According to transition-state theory on ωB97M-V//r2SCAN+rVV10, the reaction O-H* + VOCl3 → O-VCl3(OH)* (addition across a double bond) on α-cristobalite SiO2(101) surface with a single-silanol density of 4.9 nm⁻² (cell cross-section 1.63 nm² parallel to the surface) (remark: not checked against measurements; a lower path may exist) has a log10 of the rate of crossing the barrier in s⁻¹ (from the gas at 1 Torr, per free site, 100 °C) of -10.0, a log10 of the rate of crossing the barrier in s⁻¹ (from the gas at 1 Torr, per free site, 200 °C) of -7.9, a log10 of the rate of crossing the barrier in s⁻¹ (from the gas at 1 Torr, per free site, 300 °C) of -6.5, a log10 of the rate of crossing the barrier in s⁻¹ (from the gas at 1 Torr, per free site, 400 °C) of -5.6, a log10 of the rate constant of crossing the barrier in s⁻¹ (from the adsorbed state, 100 °C) of -3.4 and a log10 of the rate constant of crossing the barrier in s⁻¹ (from the adsorbed state, 200 °C) of -0.2.
At the transition-state theory on ωB97M-V//r2SCAN+rVV10 with a CCSD(T) cluster correction level, the reaction SiH3CH3(g) + H* → SiH2CH3* + H2(g) (exchange with a surface group; the two bonds swap partners) at a surface Ge atom on hydrogen-passivated germanium (001) surface with 2×1 periodicity (cell cross-section 2.56 nm² parallel to the surface) (remark: not checked against measurements) shows a log10 of the rate of crossing the barrier in s⁻¹ (from the gas at 1 Torr, per free site, 300 °C) of -18.1, a log10 of the rate of crossing the barrier in s⁻¹ (from the gas at 1 Torr, per free site, 400 °C) of -14.9, a log10 of the rate of crossing the barrier in s⁻¹ (from the gas at 1 Torr, per free site, 500 °C) of -12.6, a log10 of the rate constant of crossing the barrier in s⁻¹ (from the adsorbed state, 300 °C) of -10.2, a log10 of the rate constant of crossing the barrier in s⁻¹ (from the adsorbed state, 400 °C) of -6.8 and a log10 of the rate constant of crossing the barrier in s⁻¹ (from the adsorbed state, 500 °C) of -4.3.
According to transition-state theory on rev-vdW-DF2//r2SCAN+rVV10, the etch step (*Si)(*SiH)2Si(NH2) + HF(g) → (*Si)(*SiH)SiF(NH2) + *SiH2 (HF breaking the Si-Si chain bond) on Si(110), with one H on each top Si atom (1.25 nm² cell) (remark: r2SCAN+rVV10 missed its lab check on barriers) has a log10 of the rate of crossing the barrier in s⁻¹ (from the gas at 1 Torr, per free site, 25 °C) of -20.3, a log10 of the rate of crossing the barrier in s⁻¹ (from the gas at 1 Torr, per free site, 250 °C) of -10.6, a log10 of the rate of crossing the barrier in s⁻¹ (from the gas at 1 Torr, per free site, 600 °C) of -5.3, a log10 of the rate constant of crossing the barrier in s⁻¹ (from the adsorbed state, 25 °C) of -18.1, a log10 of the rate constant of crossing the barrier in s⁻¹ (from the adsorbed state, 250 °C) of -5.1 and a log10 of the rate constant of crossing the barrier in s⁻¹ (from the adsorbed state, 600 °C) of 1.9.